First-principles data

r²SCAN-D4//ωB97X-D3(BJ) gives gaseous MnOBr2 (name: dibromooxomanganese) (remark: not checked against measurements) a VIE of 9.83 eV, an adiabatic IP (cation undergoes rearrangement) of 10.11 eV, an E(neutral) − E(anion) with both at the neutral equilibrium geometry of 2.61 eV, an electron affinity E(optimized neutral) − E(optimized anion) of 2.97 eV and an E(neutral) − E(anion) at the anion's equilibrium geometry of 3.85 eV.